Calculated properties

We ran HSE06@PBE on GaLaBaO$_4$ (space group I4mm) (+3% uniaxial strain along [001], other dimensions held) and found that its calculated smallest direct gap is 4.393 eV.
When InAu$_3$Ge$_4$ (space group P$\bar{3}$m1) is calculated with GGA-PBEsol, the energy of formation is 0.1 eV/atom.